Computed values

compound; symmetry; theory; remark; top zone-centre optical mode [1/cm]
NiBiO3; R3c, No. 161; MACE-MPA-0 (machine-learned potential); "doubtful: it relaxed to a cell whose proportions differ from the given one's by over 8%; without LO-TO splitting"; 469